Simulation summary

MoCrP4 (space group Cm) was studied in r2SCAN meta-GGA, where its mean density of states in a window of roughly ±0.4 eV centred on E_F equals 0.283 states/eV per atom.

Within r2SCAN meta-GGA, tetragonal ReIr4 (space group I4/m) is found to have a mean density of states in a window of roughly ±0.4 eV centred on E_F of 0.827 states/eV per atom, a shear modulus (VRH average) of 237.2 GPa, an E_Hill of 588.8 GPa, a c11 of 660.1 GPa, a c12 of 219.6 GPa and a c13 of 255.3 GPa.

Within r2SCAN meta-GGA, orthorhombic Mg3Ga (space group Pmmn) (remark: doubtful) is found to have a mean density of states in a window of roughly ±0.4 eV centred on E_F of 0.363 states/eV per atom.

A neutral In vacancy defect (v_In) in cubic YScZnIn (space group F-43m) (calculated in a cell of 32 atoms) was studied in DFT-LDA, where its mean density of states in a window of roughly ±0.4 eV centred on E_F equals 0.880 states/eV per atom.

A neutral Pt vacancy defect (v_Pt) (site 2 of 4) in tetragonal Zr2Pt9Sn (space group P4/mmm) (calculated in a cell of 24 atoms) was studied in GAM, where its mean density of states in a window of roughly ±0.4 eV centred on E_F equals 0.246 states/eV per atom.

Sr replacing Ba (Sr_Ba) (site 2 of 2) in trigonal Ba3Sc2BiO9 (space group P-3m1) (1 of 6 replaced) was studied in r2SCAN+SOC, where its mean density of states in a window of roughly ±0.4 eV centred on E_F equals 0.596 states/eV per atom.

Within HSE06 hybrid DFT, Si replacing Al (Si_Al) (next to 6 Cu) in monoclinic TiCu7Al5 (space group C2) (1 of 10 replaced) is found to have a mean density of states in a window of roughly ±0.4 eV centred on E_F of 0.260 states/eV per atom.

HfRhPtAl (space group I-4m2) was studied in OFR2, where its mean density of states in a window of roughly ±0.4 eV centred on E_F equals 0.312 states/eV per atom.

Ni replacing Pt (Ni_Pt) in orthorhombic TiTaPtAl3 (space group Amm2) (1 of 6 replaced) was studied in BEEF-vdW, where its mean density of states in a window of roughly ±0.4 eV centred on E_F equals 0.503 states/eV per atom.

Within HSE06 hybrid DFT, Zr replacing Sc (Zr_Sc) in tetragonal Mg6LaSc (space group P4/mmm) (1 of 4 replaced) is found to have a mean density of states in a window of roughly ±0.4 eV centred on E_F of 0.437 states/eV per atom.

Ba3CrN3 (space group P63/m) was studied in MS1, where its mean density of states in a window of roughly ±0.4 eV centred on E_F equals 0.141 states/eV per atom.

Within HSEsol, La2Cu3Ga4Al (space group P-4m2) is found to have a mean density of states in a window of roughly ±0.4 eV centred on E_F of 0.383 states/eV per atom.